{"formula": "tetragonal GeSnTe2", "sg": "P4/mmm", "xc": "GAM", "volume [Å³/atom]": 33.3}
{"formula": "tetragonal Ba2Al2P2O", "sg": "I4/mmm", "xc": "MACE-MPA-0 (machine-learned potential)", "volume [Å³/atom]": 25.7}